Computed values

r2SCAN gives a random alloy of Gd1.5Bi0.5Sn2O7 (Fd-3m) (remark: The cell didn't keep the structure that is given, since the atoms of one kind of site moved 0.09 Å together, so its values are those of a distorted form) a site-averaged size of the atomic-sphere spin moment on gadolinium of 6.85 μB. r2SCAN+rVV10 gives Ga₂Mg₂Se₅ (P3̄m1) an exfoliation energy per unit area of 15.8 meV Å⁻², an exfoliation energy E_exf of 23 meV/atom, a single-layer ionisation potential of 5.30 eV, a χ (monolayer) of 4.14 eV and a layer thickness d (between outermost atomic centres) of 12.74 Å. HSE06 predicts that Re₂CuO₈ (P1̄) has a theoretical electronic band gap of a single layer of 3.78 eV. r2SCAN predicts that Cu₆Ca₂P₅ (107) (I4/mmm) (Cu-terminated, with CuP beneath) has a perpendicular relaxation of the outermost copper atoms away from the slab's central plane of -0.60 Å. r2SCAN with HSE06 band edges predicts that the O self-interstitial (Oᵢ) in TiCa₂O₄ (Pnma) has an unpaired-spin count for q = +1 of 1, an unpaired-spin count for q = 0 of 0.00, an unpaired-spin count for q = -1 of 1 and an unpaired-spin count for q = -2 of 0.00. r2SCAN gives Al₄GeO₈ (001) (C2/m) (O-terminated, with Al beneath) an occupied surface-state energy relative to the VBM of 1.52 eV, an energy of the lowest unoccupied surface state below the CBM of 0.41 eV and a direction-averaged surface stress (tensile positive) of 1.8 N/m. r2SCAN predicts that Be on Ga's site next to Cl on O's site in beta-Ga2O3 (C2/m) has an E_b for (Be_Ga-Cl_O)²⁺ from Be_Ga⁺ + Cl_O⁺ (positive = bound) of 0.12 eV, an E_b for (Be_Ga-Cl_O)⁺ from Be_Ga⁰ + Cl_O⁺ (positive = bound) of 0.91 eV and an E_b for (Be_Ga-Cl_O)⁰ from Be_Ga⁻ + Cl_O⁺ (positive = bound) of 1.38 eV. r2SCAN+U gives the (001) surface of AgFeV2O7 (P-1) (ending in O over Ag) a direction-averaged surface stress (tensile positive) of 0.2 N/m.